We ran PBEsol on V4Mo3Ni in P4/mmm and found that its density of states within about 0.2 eV of the Fermi energy is 1.081 states/eV per atom, its electron spin polarization in an energy window around EF is 5.71 % and its maximum spin magnetic moment on a single atom is 0.183 μ_B. We ran PBEsol on V3InN in Cmcm, #63 and found that its density of states within about 0.2 eV of the Fermi energy is 0.891 states/eV per atom. We ran PBEsol on corundum-type vanadium trioxide in R-3c, #167 (under biaxial strain of +1% in the (11-20) plane, other dimensions fixed) and found that its density of states within about 0.2 eV of the Fermi energy is 0.302 states/eV per atom, its electron spin polarization in an energy window around EF is 22.35 % and its maximum spin magnetic moment on a single atom is 1.026 μ_B. When unstrained V2O3 (R-3c) is measured, the ordered moment is 1.2 μB (for V). We ran HSE06 on ScSn2N3 in P-3m1, #164 and found that its density of states within about 0.2 eV of the Fermi energy is 0.101 states/eV per atom. When Rh2Pt7 in P-31m, #162 is calculated with LDA, the density of states within about 0.2 eV of the Fermi energy is 1.838 states/eV per atom. We ran rev-vdW-DF2 on Hf6P2As in P-62m and found that its density of states within about 0.2 eV of the Fermi energy is 0.687 states/eV per atom. When ScMnPt2 in P4/mmm, #123 is calculated with r2SCAN, the density of states within about 0.2 eV of the Fermi energy is 0.293 states/eV per atom, the mean carrier speed at the Fermi energy is 5.514 10⁵ m/s, the electron spin polarization in an energy window around EF is -48.28 % and the maximum spin magnetic moment on a single atom is 4.016 μ_B. When SrPdSn2 in Cmcm, #63 is calculated with HSEsol, the density of states within about 0.2 eV of the Fermi energy is 0.331 states/eV per atom, the Voigt–Reuss–Hill shear modulus is 28.54 GPa, the Young's modulus E in the Hill approximation is 74.95 GPa, the Poisson's ratio from the Hill-averaged bulk and shear moduli is 0.313, the longitudinal wave speed cL in a polycrystal is 3.849 km/s and the speed of sound (shear waves, polycrystal) is 2.007 km/s. We ran r2SCAN+SOC on ZrB (zirconium monoboride) in Pnma, #62 and found that its density of states within about 0.2 eV of the Fermi energy is 0.577 states/eV per atom. We ran r2SCAN on Cr5W2 in I4/mmm, #139 and found that its density of states within about 0.2 eV of the Fermi energy is 0.629 states/eV per atom. When Pd6NiBi in P4/mmm, #123 is calculated with r2SCAN, the density of states within about 0.2 eV of the Fermi energy is 1.012 states/eV per atom, the electron spin polarization in an energy window around EF is -49.98 % and the maximum spin magnetic moment on a single atom is 1.172 μ_B. We ran HSE06 on L12 Ni3Fe and found that its density of states within about 0.2 eV of the Fermi energy is 0.172 states/eV per atom, its electron spin polarization in an energy window around EF is 29.33 %, its Voigt–Reuss–Hill shear modulus is 108.4 GPa, its Young's modulus E in the Hill approximation is 271.1 GPa, its C11 is 274.7 GPa and its C12 is 134.3 GPa. In experiments on it, the C11 is 246 GPa (298 K) and the C12 is 148 GPa (298 K). When BaAgCuBi2 in P4/nmm (on the lattice of BaAgCuSb2) is calculated with r2SCAN, the density of states within about 0.2 eV of the Fermi energy is 0.345 states/eV per atom. We ran r2SCAN on Mn3Nb2Ru3 in Cmmm and found that its density of states within about 0.2 eV of the Fermi energy is 0.683 states/eV per atom, its electron spin polarization in an energy window around EF is 9.31 % and its maximum spin magnetic moment on a single atom is 3.771 μ_B. When fcc iridium (biaxial ε∥ = +3%, (110) plane) is calculated with HSE06, the density of states within about 0.2 eV of the Fermi energy is 0.704 states/eV per atom and the mean carrier speed at the Fermi energy is 9.745 10⁵ m/s. When hexagonal titanium diboride (+2.4% [11-20] uniaxial strain) is calculated with r2SCAN, the density of states within about 0.2 eV of the Fermi energy is 0.129 states/eV per atom, the strain energy Es is 9.565 meV per atom and the uniaxial stress (tension positive) is 14.80 GPa. When L12 TiAl3 in Pm-3m is calculated with LDA, the density of states within about 0.2 eV of the Fermi energy is 0.584 states/eV per atom, the mean carrier speed at the Fermi energy is 5.127 10⁵ m/s, the Voigt–Reuss–Hill shear modulus is 78.66 GPa, the Young's modulus E in the Hill approximation is 193.1 GPa, the C11 is 207.8 GPa and the C12 is 73.11 GPa. When TiAl3 (tI8, I4/mmm) is measured, the shear modulus is 93 GPa (polycrystal, average of single-crystal constants). When TiAl3 (I4/mmm) is measured, the Young's modulus is 220 GPa (nanoindentation). When Ta5Nb in P-3m1, #164 (-1.5% [0001] uniaxial strain) is calculated with PBEsol, the density of states within about 0.2 eV of the Fermi energy is 1.268 states/eV per atom, the strain energy Es is 2.487 meV per atom and the uniaxial stress (tension positive) is -3.058 GPa. We ran r2SCAN on Sc2PdZn in Fm-3m and found that its density of states within about 0.2 eV of the Fermi energy is 0.591 states/eV per atom, its mean carrier speed at the Fermi energy is 5.357 10⁵ m/s, its Voigt–Reuss–Hill shear modulus is 41.71 GPa, its Young's modulus E in the Hill approximation is 110.0 GPa, its C11 is 141.7 GPa and its C12 is 80.59 GPa. We ran WC on ZnRhTe in F-43m (on the lattice of MnRhTe) and found that its density of states within about 0.2 eV of the Fermi energy is 0.468 states/eV per atom and its mean carrier speed at the Fermi energy is 6.349 10⁵ m/s. When La4MoSbSe2 in P2/m, #10 is calculated with HISS, the density of states within about 0.2 eV of the Fermi energy is 0.151 states/eV per atom, the electron spin polarization in an energy window around EF is -24.21 % and the maximum spin magnetic moment on a single atom is 0.938 μ_B. When Mg2Sc2Pt3 in R-3m, #166 is calculated with r2SCAN, the density of states within about 0.2 eV of the Fermi energy is 0.523 states/eV per atom. We ran optB88-vdW on Ta2Se3 in P21/m, #11 (+1% [100] uniaxial strain) and found that its density of states within about 0.2 eV of the Fermi energy is 0.431 states/eV per atom. When CoNi2Al3 in P4/mmm, #123 is calculated with OFR2, the density of states within about 0.2 eV of the Fermi energy is 0.472 states/eV per atom. When Zr4PbCdC2 in P-6m2, #187 is calculated with HSE06, the density of states within about 0.2 eV of the Fermi energy is 0.262 states/eV per atom. We ran PBEsol on CuZnAs in P63mc, #186 and found that its density of states within about 0.2 eV of the Fermi energy is 0.092 states/eV per atom. When LaTeSe2O in P4/nmm (+2.25% biaxial strain in the (001) plane) is calculated with HSE06, the density of states within about 0.2 eV of the Fermi energy is 0.141 states/eV per atom. We ran HSE12s on YCrPt6 in P4/mmm, #123 and found that its density of states within about 0.2 eV of the Fermi energy is 0.546 states/eV per atom, its electron spin polarization in an energy window around EF is 42.33 % and its maximum spin magnetic moment on a single atom is 3.466 μ_B. When NbMo2Se2Te4 in P3m1, #156 is calculated with LDA, the density of states within about 0.2 eV of the Fermi energy is 0.456 states/eV per atom. When V4CoNi4 in I4/mmm, #139 is calculated with r2SCAN, the density of states within about 0.2 eV of the Fermi energy is 1.288 states/eV per atom. When HfPdNiAl in P-6m2, #187 is calculated with PBEsol, the density of states within about 0.2 eV of the Fermi energy is 0.599 states/eV per atom and the relative energy vs. the P-3m1 polymorph is 11.99 meV per atom. When ZrFeCo4 in F-43m, #216 (under biaxial strain of -3.6% in the (001) plane, other dimensions fixed) is calculated with GAM, the density of states within about 0.2 eV of the Fermi energy is 0.973 states/eV per atom, the electron spin polarization in an energy window around EF is -65.69 % and the maximum spin magnetic moment on a single atom is 2.854 μ_B.